* Al4Ge [I4/m, No. 87]: GGA-PBEsol lowest ω_opt(Γ) (< 0 if imaginary) 117.8 1/cm
* SrBi2O4 [C2/m, No. 12], +2% uniaxial strain along [001], other dimensions held: rVV10 lowest ω_opt(Γ) (< 0 if imaginary) 36.32 1/cm